compound, symmetry, functional, remark, result
MgHgCd₂Se₄, I-42m, HSE06+SOC, -, undoped thermopower at 900 K with ∇T along a -613 μV/K; Seebeck coefficient S_c of the undoped material at 900 K -591 μV/K
Ag₂ZnSiS₄, Pmn2₁, DFT (r2SCAN), without LO-TO splitting, maximum zone-center phonon frequency (no LO-TO splitting) 527 cm⁻¹